Calculated properties

bare Si(111), with adatoms and rest atoms (2×2), surface Si atom (bonded to 4 Si, and to O of the adsorbate; 0.2 Å above the adsorbate-free surface's top heavy atom) beside intact adsorbed acetylacetone (enol), coverage 0.65 per nm²
functional: r2SCAN on r2SCAN+rVV10 geometries
remark: the real surface's full reconstruction is left out; at best metastable, as a reacted form is lower
Bader charge on Si in the ground state: 0.78 e
Bader atomic charge q(Si) in the core-hole final state, hole charge counted: 0.02 e

GaAs(110) with 1 ML of OH on Ga and 1 ML of H on As (1 ML = one per top-layer atom of that element), Si atom (in Cl5Si2; bonded to 2 Cl and Si, and to O of the surface) of the adsorbed product of the step O-H* + Si2Cl6 → O-Si(SiCl3)Cl2* + HCl (SiCl3 = trichlorosilyl), coverage 0.74 per nm²
functional: r2SCAN on r2SCAN+rVV10 geometries
remark: the surface is metastable, as it has a lower form; the product may have lower forms
Bader charge on Si in the ground state: 2.50 e
Bader atomic charge q(Si) in the core-hole final state, hole charge counted: 1.69 e
Bader electron gain ΔN of the adsorbate in response to core ionization (overestimates the transferred charge): 0.28

(0001)-oriented wurtzite-phase ZnO, surface-hydroxylated to 5.6 bridging OH groups/nm², Si atom (bonded to 3 H and N) of intact adsorbed trisilylamine, coverage 0.92 per nm²
functional: r2SCAN on r2SCAN+rVV10 geometries
remark: the slab has an unscreened polarization field; at best metastable, as a reacted form is lower; a bond of the surface opens
Bader charge on Si in the ground state: 2.72 e
Bader atomic charge q(Si) in the core-hole final state, hole charge counted: 1.92 e
Bader electron gain ΔN of the adsorbate in response to core ionization (overestimates the transferred charge): 0.27

bare Si0.5Ge0.5(100), with buckled dimers (p(2×2)), surface Si atom (bonded to 3 Ge, and to C of the adsorbate; 0.4 Å below the adsorbate-free surface's top heavy atom) beside reacted GaMe3 (split into C2H6Ga (on Ge) and CH3 (on Si)), coverage 0.82 per nm²
functional: r2SCAN on r2SCAN+rVV10 geometries
remark: one random arrangement of the alloy; other products may be lower
Bader charge on Si in the ground state: 1.05 e
Bader atomic charge q(Si) in the core-hole final state, hole charge counted: 0.02 e

AlN(10-10) with 1 ML of NH2 on Al and 1 ML of H on N (1 ML = one per top-layer atom of that element), Si atom (in C4H13N2Si; bonded to H and 2 N, and to N of the surface) of the adsorbed product of the step N-H* + SiH(NMe2)3 → N-SiH(NMe2)2* + HNMe2, coverage 1.08 per nm²
functional: r2SCAN on r2SCAN+rVV10 geometries
remark: the product may have lower forms
Bader charge on Si in the ground state: 2.98 e
Bader atomic charge q(Si) in the core-hole final state, hole charge counted: 2.76 e
Bader electron gain ΔN of the adsorbate in response to core ionization (overestimates the transferred charge): 0.32

4H-silicon carbide in P63mc, no. 186, interstitial Ag atom (Ag_i), 4H polytype, charge +1, atom: Si with 4 C at 1.80 to 2.07 Å and 1 Ag at 2.26 Å, 2.3 Å from the defect
functional: DFT (r2SCAN)
ground-state Bader charge of Si: 2.60 e
shift in the QTAIM atomic charge of Si from its value in the defect-free crystal: -0.13 e